First-principles data

When intermetallic Ti2PtPd [P4/mmm, tetragonal] is calculated with optB86b-vdW, the density of states N(E) averaged over approximately EF ± 0.2 eV is 1.128 states/eV per atom and the mean Fermi velocity ⟨vF⟩ is 3.744 10⁵ m/s.
When intermetallic Ag4IrCu [I422, tetragonal] (on the lattice of Mg4IrCu) is calculated with HSE12s, the density of states N(E) averaged over approximately EF ± 0.2 eV is 0.249 states/eV per atom.
When intermetallic TaW5 [Cmmm, orthorhombic] (-1.2% uniaxial strain along [001]) is calculated with AM05, the density of states N(E) averaged over approximately EF ± 0.2 eV is 0.367 states/eV per atom.
When CSiSn [P-3m1, trigonal] (+3% uniaxial strain along [1-100]) is calculated with PBEsol, the density of states N(E) averaged over approximately EF ± 0.2 eV is 0.138 states/eV per atom, the energy relative to the unstrained structure is 8.060 meV atom⁻¹ and the stress along the uniaxial loading direction (positive for tension) is 4.735 GPa.
We ran r2SCAN on CaZn2In [Fm-3m] and found that its density of states N(E) averaged over approximately EF ± 0.2 eV is 0.302 states/eV per atom, its direction-averaged Drude plasma frequency is 6.823 eV and its ⟨ρλ⟩ (orientational average) is 12.29 10⁻¹⁶ Ω m².
We ran r2SCAN on IrO2 (iridium oxide) [P42/mnm, tetragonal] (+2% uniaxial strain along [110]) and found that its density of states N(E) averaged over approximately EF ± 0.2 eV is 0.491 states/eV per atom, its direction-averaged Drude plasma frequency is 3.796 eV, its ⟨ρλ⟩ (orientational average) is 12.39 10⁻¹⁶ Ω m², its energy relative to the unstrained structure is 5.911 meV atom⁻¹ and its stress along the uniaxial loading direction (positive for tension) is 8.714 GPa.
When intermetallic LaNi2In [R-3m, rhombohedral] is calculated with r²SCAN+SOC, the density of states N(E) averaged over approximately EF ± 0.2 eV is 0.714 states/eV per atom and the mean Fermi velocity ⟨vF⟩ is 4.018 10⁵ m/s.
When Al2ZrN2 (aluminum zirconium nitride) [R-3m, rhombohedral] is calculated with rVV10, the density of states N(E) averaged over approximately EF ± 0.2 eV is 0.243 states/eV per atom, the Voigt–Reuss–Hill shear modulus is 103.6 GPa, the aggregate Young's modulus Y (VRH) is 255.2 GPa, the elastic stiffness coefficient c11 is 367.8 GPa, the elastic stiffness coefficient c12 is 87.33 GPa and the elastic stiffness coefficient c13 is 63.43 GPa.
We ran r²SCAN+D3(BJ) on HgI (mercurous iodide) [Cmme, orthorhombic] (remark: doubtful: it relaxed to a cell whose proportions differ from the given one's by over 8%) and found that its density of states N(E) averaged over approximately EF ± 0.2 eV is 0.843 states/eV per atom and its mean Fermi velocity ⟨vF⟩ is 3.022 10⁵ m/s.
When F2NaO2 [C2/m, monoclinic] is calculated with r2SCAN, the density of states N(E) averaged over approximately EF ± 0.2 eV is 0.421 states/eV per atom.
When Ba2Rh2Si3Ge3 [C2] (-0.75% uniaxial strain along [001]) is calculated with r2SCAN, the density of states N(E) averaged over approximately EF ± 0.2 eV is 0.400 states/eV per atom, the energy relative to the unstrained structure is 0.442 meV atom⁻¹ and the stress along the uniaxial loading direction (positive for tension) is -0.889 GPa.
When intermetallic MgY2Ag [Fm-3m, cubic] is calculated with r²SCAN+SOC, the density of states N(E) averaged over approximately EF ± 0.2 eV is 0.940 states/eV per atom and the mean Fermi velocity ⟨vF⟩ is 3.352 10⁵ m/s.
We ran r2SCAN on η-Hf3N2 [R-3m, rhombohedral] and found that its density of states N(E) averaged over approximately EF ± 0.2 eV is 0.255 states/eV per atom.
We ran LAK on La2Rh3Ge [R-3m] (-3% biaxial strain in the (0001) plane) and found that its density of states N(E) averaged over approximately EF ± 0.2 eV is 0.491 states/eV per atom.
We ran PBEsol on TiCu2Al3 [P4/mmm] and found that its density of states N(E) averaged over approximately EF ± 0.2 eV is 0.391 states/eV per atom, its Voigt–Reuss–Hill shear modulus is 66.85 GPa, its aggregate Young's modulus Y (VRH) is 170.8 GPa, its elastic stiffness coefficient c11 is 200.3 GPa, its elastic stiffness coefficient c12 is 80.65 GPa and its elastic stiffness coefficient c13 is 108.0 GPa.
We ran PBEsol on intermetallic Pd4Zn2AgSn [P4/mmm, tetragonal] and found that its density of states N(E) averaged over approximately EF ± 0.2 eV is 0.385 states/eV per atom, its elastic stiffness coefficient c11 is 247.6 GPa, its elastic stiffness coefficient c12 is 79.60 GPa, its elastic stiffness coefficient c13 is 139.6 GPa, its elastic stiffness coefficient c33 is 198.6 GPa and its elastic stiffness coefficient c44 is 52.40 GPa.
Experimentally, TiAl (γ, P4/mmm) has a shear modulus of 70.1 GPa and a Young's modulus of 175 GPa. We ran r2SCAN on γ-titanium aluminide [P4/mmm, tetragonal] and found that its density of states N(E) averaged over approximately EF ± 0.2 eV is 0.786 states/eV per atom, its mean Fermi velocity ⟨vF⟩ is 4.117 10⁵ m/s, its Voigt–Reuss–Hill shear modulus is 77.93 GPa, its aggregate Young's modulus Y (VRH) is 192.7 GPa, its elastic stiffness coefficient c11 is 213.7 GPa and its elastic stiffness coefficient c12 is 62.67 GPa.
When CuTe (copper monotelluride) [R3m, rhombohedral] is calculated with PBEsol, the density of states N(E) averaged over approximately EF ± 0.2 eV is 0.637 states/eV per atom.
We ran HSE06 on intermetallic Ti3Os [Immm, orthorhombic] and found that its density of states N(E) averaged over approximately EF ± 0.2 eV is 0.766 states/eV per atom and its mean Fermi velocity ⟨vF⟩ is 3.099 10⁵ m/s.
When LaCo2PbSi [I4mm] is calculated with HSE06, the density of states N(E) averaged over approximately EF ± 0.2 eV is 0.313 states/eV per atom.
When intermetallic Ti5Ir [Cmmm, orthorhombic] is calculated with r2SCAN, the density of states N(E) averaged over approximately EF ± 0.2 eV is 1.222 states/eV per atom.
We ran optB88-vdW on intermetallic CaTi2Ir2 [I4/mmm, tetragonal] and found that its density of states N(E) averaged over approximately EF ± 0.2 eV is 0.844 states/eV per atom.
We ran LDA on Sc3LiIn3Si2 [P-62m] and found that its density of states N(E) averaged over approximately EF ± 0.2 eV is 0.490 states/eV per atom.
We ran rev-vdW-DF2 on Al6RuSi2 [P-62m, hexagonal] (on the lattice of RuGa2Al6) (remark: doubtful) and found that its density of states N(E) averaged over approximately EF ± 0.2 eV is 0.390 states/eV per atom.
When MoN (molybdenum mononitride) [P63/mmc, hexagonal] (-0.75% uniaxial strain along [0001]) is calculated with MS2, the density of states N(E) averaged over approximately EF ± 0.2 eV is 0.357 states/eV per atom, the energy relative to the unstrained structure is 1.272 meV atom⁻¹ and the stress along the uniaxial loading direction (positive for tension) is -5.286 GPa.
When Pd3Se5Te [P3m1, trigonal] is calculated with r²SCAN+D3(BJ), the density of states N(E) averaged over approximately EF ± 0.2 eV is 0.424 states/eV per atom.
When Ti3MoC3N [Amm2] is calculated with OFR2, the density of states N(E) averaged over approximately EF ± 0.2 eV is 0.377 states/eV per atom.
When intermetallic Ta3In [Cmmm, orthorhombic] is calculated with optB86b-vdW, the density of states N(E) averaged over approximately EF ± 0.2 eV is 0.899 states/eV per atom and the mean Fermi velocity ⟨vF⟩ is 3.987 10⁵ m/s.
We ran r2SCAN on intermetallic Ta2Cr3Mn [R-3m, rhombohedral] and found that its density of states N(E) averaged over approximately EF ± 0.2 eV is 1.229 states/eV per atom.
We ran LDA on intermetallic MgCaPt2Al2 [P-3m1, trigonal] and found that its density of states N(E) averaged over approximately EF ± 0.2 eV is 0.397 states/eV per atom.
We ran MS2 on MgPd2As (magnesium palladium arsenide) [Fm-3m, cubic] and found that its density of states N(E) averaged over approximately EF ± 0.2 eV is 0.383 states/eV per atom and its mean Fermi velocity ⟨vF⟩ is 5.906 10⁵ m/s.
We ran PBEsol on BeMn2O3 [Imm2] (on the lattice of BeZn2O3) and found that its density of states N(E) averaged over approximately EF ± 0.2 eV is 0.326 states/eV per atom, its spin polarization around the Fermi energy is 38.30 % and its maximum atom-resolved spin moment is 3.929 Bohr magnetons.